First-principles data

formula  space group  functional  remark  wavenumber of the LO mode at the zone centre [cm^-1]  observed
ZnMn2O4  I41/amd  r2SCAN  the highest of several in any direction; with HSE06's ε∞  736  -
disilver tungstate  No. 34  r2SCAN  the highest of several in any direction  895  -
NaCl-type argentous fluoride  -  SCAN  the same as its TO mode, since it is a metal in this method  192  zone-centre LO phonon 9.6 THz (NaCl structure)
manganese bismuth telluride  No. 166  PBE+D3  D3 may have made this false; the highest of several in any direction  152  -
1T-platinum disulphide  -  r2SCAN+D4  the highest of several in any direction  328  -
rubidium hexafluorozirconate  No. 164  HSE06+D3  the highest of several in any direction  590  -
LaVO4  P21/c  RPBE  the highest of several in any direction  887  -
Sc$_{3}$CrO$_{6}$  No. 148  revPBE+D3  the highest of several in any direction  716  -
matlockite-type bismuth(III) oxyiodide  -  r2SCAN+rVV10  the highest of several in any direction  497  -
SrBi2Nb2O9  Cmc21  r2SCAN0  the highest of several in any direction  929  -
KLuW2O8  C2/c  revPBE  the highest of several in any direction  899  -
TmPO4  I41/amd  HSEsol  the highest of several in any direction  1228  -
sulvanite (Cu$_{3}$VS$_{4}$)  -  HSE06  the highest of several  476  -
chalcostibite copper antimony disulphide  -  r2SCAN+rVV10  the highest of several in any direction  348  -
rutile-type ruthenia  -  HSEsol  the highest of several in any direction  807  -
RbClO3  R3m  PBE  the highest of several in any direction  974  -
wulfenite (lead molybdenum oxide)  No. 88  r2SCAN+rVV10  the highest of several in any direction  896  -
cadmium dichloride  No. 166  PBE+D3  the highest of several in any direction  228  -
chalcopyrite-type zinc germanium diphosphide  -  PBE+D3  the highest of several in any direction  398  -
potassium lead chloride  No. 14  r2SCAN+rVV10  it relaxed far from the starting structure; the highest of several in any direction  231  -
wurtzite gallium mononitride  -  PBE0  the highest of several in any direction  755  zone-centre LO phonon 743 cm⁻¹ (wurtzite, E1)
scheelite-type calcium wolframate  -  HSE06  the highest of several in any direction  921  -
LiYF4  I41/a  B3LYP  the highest of several in any direction  567  -
NdVO4  I41/amd  LDA  the highest of several in any direction  961  -
rutile-type manganous fluoride  -  PBE+U  the highest of several in any direction  456  -
tungsten tetrachloride oxide  No. 79  PBE+U  the highest of several in any direction  882  -
ZrSnS$_{3}$  No. 62  B3LYP  it relaxed far from the starting structure; the highest of several in any direction  330  -
antimony selenide iodide  No. 62  BLYP  it relaxed far from the starting structure; the highest of several in any direction  213  -
orthorhombic YFO  -  HSE06+D3  the highest of several in any direction  685  -
PtSe2  P-3m1  r2SCAN  the highest of several in any direction  230  -
cubic SrTiO3  Pm-3m  B3LYP  the highest of several  759  -
KNb3O8  Cmcm  r2SCAN0  the highest of several in any direction  1050  -